r²SCAN gives a (111) slab of LuIn3 (space group Pm-3m, cubic) (slab thickness = 7.8 Å) an electron work function of 4.02 eV.